First-principles data

| compound | space group | theory | remark | result |
|---|---|---|---|---|
| Ge₅Si₄Sn | R3m, no. 160 | PET-MAD-S 1.6 (machine-learned potential) | - | shear modulus (Hill average) 41.04 GPa; Young's modulus (Hill average) 103.4 GPa; elastic constant C11 131.2 GPa; elastic constant C12 44.77 GPa; elastic constant C13 36.74 GPa; elastic constant C33 146.8 GPa |
| CuH₆IrK₂ | P3̄m1, no. 164 | MACE-MPA-0+D3(BJ) (machine-learned potential) | - | shear modulus (Hill average) 15.10 GPa; Young's modulus (Hill average) 39.14 GPa; elastic constant C11 46.18 GPa; elastic constant C12 18.80 GPa; elastic constant C13 3.99 GPa; elastic constant C33 173.4 GPa |
| Al₃NiRhRu | P4mm, no. 99 | SevenNet-l3i5 (machine-learned potential) | - | shear modulus (Hill average) 55.12 GPa; Young's modulus (Hill average) 151.3 GPa; elastic constant C11 278.3 GPa; elastic constant C12 170.8 GPa; elastic constant C13 159.6 GPa; elastic constant C33 249.2 GPa |
| BeCd₄SeTe₄ | R3m, no. 160 | PET-OMAD-S+D3(BJ) (machine-learned potential) | - | shear modulus (Hill average) 15.14 GPa; Young's modulus (Hill average) 41.17 GPa; elastic constant C11 69.13 GPa; elastic constant C12 36.17 GPa; elastic constant C13 35.86 GPa; elastic constant C33 89.18 GPa |
| Ag₃GaIn₂O₆ | C2/m, no. 12 | DFT-r2SCAN | - | shear modulus (Hill average) 36.47 GPa; Young's modulus (Hill average) 100.4 GPa; highest zone-centre vibration of the computed cell 629.4 cm⁻¹; energy of mixing from AgInO2 and AgGaO2 in the R-3m structure 13.43 meV/atom; Poisson's ratio (Hill average) 0.377; longitudinal speed of sound in a polycrystal 5.062 km/s |
| AgRhS2 | P-3m1 | PET-OMAD-S (machine-learned potential) | - | shear modulus (Hill average) 12.29 GPa; Young's modulus (Hill average) 35.48 GPa; elastic constant C11 156.7 GPa; elastic constant C12 91.09 GPa; elastic constant C13 81.40 GPa; elastic constant C33 133.7 GPa |
| GaIr₂Zn | P4/mmm, no. 123 | SevenNet-0 (machine-learned potential) | - | shear modulus (Hill average) 37.33 GPa; Young's modulus (Hill average) 106.1 GPa; elastic constant C11 250.0 GPa; elastic constant C12 225.2 GPa; elastic constant C13 200.2 GPa; elastic constant C33 262.8 GPa |
| Ti5VC6 | P-3m1 | PET-OMat-S (machine-learned potential) | - | shear modulus (Hill average) 169.0 GPa; Young's modulus (Hill average) 414.4 GPa; elastic constant C11 472.2 GPa; elastic constant C12 136.9 GPa; elastic constant C13 148.9 GPa; elastic constant C33 457.5 GPa |
| BiCs₂Li₄Sb | Pmm2, no. 25 | SevenNet-0 (machine-learned potential) | - | shear modulus (Hill average) 9.06 GPa; Young's modulus (Hill average) 21.84 GPa; highest zone-centre vibration of the computed cell 363.6 cm⁻¹; energy of mixing from CsLi2Sb and CsLi2Bi in the Pmmn structure 2.414 meV/atom; Poisson's ratio (Hill average) 0.206; longitudinal speed of sound in a polycrystal 2.463 km/s |
| MoRhNi | P63/mmc | DFT-HSE06 | doubtful | shear modulus (Hill average) 82.83 GPa; Young's modulus (Hill average) 225.1 GPa; elastic constant C11 390.6 GPa; elastic constant C12 257.0 GPa; elastic constant C13 145.9 GPa; elastic constant C33 512.1 GPa |
| Mo₂W₅ | R3̄m, no. 166 | EAM (force field) | - | shear modulus (Hill average) 147.5 GPa; Young's modulus (Hill average) 379.1 GPa; elastic constant C11 488.7 GPa; elastic constant C12 195.0 GPa; elastic constant C13 197.0 GPa; elastic constant C33 489.2 GPa |
| Br₆GeNa₂Sr | R3, no. 146 | DFT-PBEsol | - | shear modulus (Hill average) 7.67 GPa; Young's modulus (Hill average) 20.61 GPa; elastic constant C11 30.78 GPa; elastic constant C12 17.30 GPa; elastic constant C13 17.83 GPa |
| RhSr₂Zn | Amm2, no. 38 | PET-MAD-S 1.6 (machine-learned potential) | - | shear modulus (Hill average) 18.57 GPa; Young's modulus (Hill average) 46.84 GPa; Poisson's ratio (Hill average) 0.261; longitudinal speed of sound in a polycrystal 3.355 km/s; transverse speed of sound in a polycrystal 1.907 km/s; elastic Debye temperature 208.0 K |
| AsBrS | P1̄, no. 2 | DFT (LDA) | doubtful: the cell is unstable against strain in DFT | shear modulus (Hill average) 8.68 GPa; Young's modulus (Hill average) 24.01 GPa; Poisson's ratio (Hill average) 0.384 |
| GaNa₂Se₆Tl | Cm, no. 8 | PET-OMat-S (machine-learned potential) | - | shear modulus (Hill average) 7.17 GPa; Young's modulus (Hill average) 19.00 GPa; Poisson's ratio (Hill average) 0.325; longitudinal speed of sound in a polycrystal 2.468 km/s; transverse speed of sound in a polycrystal 1.257 km/s; elastic Debye temperature 136.4 K |
| CsF₆LiNi | P312, no. 149 | PET-OMAD-S (machine-learned potential) | - | shear modulus (Hill average) 11.76 GPa; Young's modulus (Hill average) 30.73 GPa; elastic constant C11 40.59 GPa; elastic constant C12 16.91 GPa; elastic constant C13 17.67 GPa; elastic constant C33 55.37 GPa |